DFT results

Mg2TaAl5 (space group I4/mmm)
functional: r2SCAN
Im ε_inter at ħω = 0.5 eV: 40
Im ε_inter at ħω = 0.75 eV: 42
Im ε_inter at ħω = 1 eV: 32
Im ε_inter at ħω = 1.25 eV: 34
Im ε_inter at ħω = 1.5 eV: 42
Im ε_inter at ħω = 2 eV: 34